## HfV2O6 [C2/m], (110) surface, 12.9 Å film
r²SCAN+D3(BJ) results
ionisation energy: 5.2 eV